Calculated properties

HfC [P63mc] by DFT-PBE (remark: doubtful) → static ε_r 21
w-BN, +1% uniaxial strain along [0001] by PBE+D3(BJ) → static ε_r 7 [lab value: unstrained BN (phase not stated): static permittivity 7.1]
ScGaS₃ [P3m1, no. 156], at 1.5 GPa by PBE+D3(BJ) → static ε_r 12
α-NaAlO₂, +1% uniaxial strain along [1-100] by DFT-PBE → static ε_r 9